Simulation summary

At the r2SCAN level, the calcium aluminum bismuth oxide Ca2AlBiO6 (space group I4/m, #87) shows an average electron effective mass of 0.41 m_e. According to r2SCAN, barium sulphate (BaSO4) (space group I41/amd, #141) has an average electron effective mass of 0.53 m_e. At the HSE06+D3(BJ) level, YZnPS (space group R-3m, #166) shows an average electron effective mass of 0.35 m_e. According to AK13, the yttrium bismuth oxide Y3BiO7 (space group Cmcm, #63) has an average electron effective mass of 0.95 m_e. According to LDA+SOC, the rubidium strontium tin sulfide Rb2SrSnS4 (space group I-42m, #121) has an average electron effective mass of 0.32 m_e. According to GAM, the lead cadmium sulfide Pb3CdS4 (space group Pmmm, #47) (remark: doubtful) has an average electron effective mass of 0.32 m_e. According to r2SCAN+D3(BJ), the beryllium zinc sulfide BeZn3S4 (space group P-4m2, #115) has an average electron effective mass of 0.26 m_e. At the r2SCAN level, MgCdSn2As4 (space group I-4) shows an average electron effective mass of 0.05 m_e. According to HSE06, the rubidium lithium zirconium fluoride RbLiZrF6 (space group P312, #149) (remark: doubtful) has an average electron effective mass of 2.21 m_e. At the TM level, KCuAgBiCl6 (space group R3, #146) (remark: doubtful: it relaxed to a cell whose proportions differ from the given one's by over 8%) shows an average electron effective mass of 0.79 m_e. At the r2SCAN+D3(BJ)-ATM level, Cs4H4SeS3 (space group Cm, #8) shows an average electron effective mass of 0.41 m_e. At the r2SCAN level, Ba2CaB2O6 (space group R-3m, #166) shows an average electron effective mass of 0.53 m_e. At the PBEsol level, Fr2Ga2Sb2O (space group C2/m, #12) (remark: doubtful: the gap is so narrow that the bands may be inverted) shows an average electron effective mass of 0.18 m_e. At the r2SCAN level, Cd5ZnTe2S2Se2 (space group Cm) shows an average electron effective mass of 0.11 m_e. At the r2SCAN+rVV10 level, SnPb3Te4 (space group Pm-3m) (remark: doubtful: the gap is so narrow that the bands may be inverted) shows an average electron effective mass of 0.08 m_e. At the r2SCAN+D4 level, Li2AlBSe4 (space group I-4, #82) shows an average electron effective mass of 0.42 m_e. According to PBEsol+U+SOC, the gadolinium rhodium hydride GdRhH6 (space group R-3m, #166) (remark: doubtful) has an average electron effective mass of 0.50 m_e. According to PBEsol, BaSbO3 (space group C2/m, #12) (remark: doubtful) has an average electron effective mass of 0.28 m_e. At the r2SCAN level, ordered W0.5Mo0.5O3 (space group R3m, #160) shows an average electron effective mass of 0.88 m_e. At the r2SCAN level, Ni2VPO7 (space group Cm, #8) shows an average electron effective mass of 2.42 m_e. At the PBEsol level, Al4BAs3Sb2 (space group Cm) shows an average electron effective mass of 0.28 m_e. According to LDA, PbB2HfO6 (space group R-3, #148) has an average electron effective mass of 0.68 m_e. According to PBEsol+D4, SrSbBiO6 (space group P312, #149) has an average electron effective mass of 0.43 m_e. At the r2SCAN level, Ga3AlN3P (space group R3m, #160) shows an average electron effective mass of 0.19 m_e.